Compound  Symmetry  System  Method  Remark  Result
SrCaNI  P3̄m1  (0001)-plane biaxial strain: -1%  AM05  -  volume per atom 24.0 A^3/atom
Ag2B2TeS2Se  C2  -  PBEsol  doubtful: the cell and its end members may not have kept one structure  mixing energy relative to Ag₂B₂S₃Se and Ag₂B₂Te₃Se in the C2 structure -1.008 meV per atom